Formula, Case, Theory, Remark, W 4f7/2 XPS peak position on a Fermi-referenced binding-energy scale calibrated with one measured line [eV], W 4f7/2 core-level shift with respect to the substrate line [eV]
adsorbate-free W(110), "surface W atom (bonded to 10 W, and to S and F of the adsorbate; level with the adsorbate-free surface's top heavy atom) beside reacted SF6 (split into FS (on W) and 5 × F (on W)), surface coverage 0.88 nm⁻²", RPBE ΔSCF on r2SCAN+rVV10 geometries, "its lab check passed, but had no case like this; other products may be lower", 31.39, -0.01